crystal & space group & system & method & calculated bandgap [eV] \\
\hline
Al$_3$GaBAs$_5$ & R3m, no. 160 & biaxial ε$_∥$ = -2.25%, (0001) plane & RS-DDH & 0.93 \\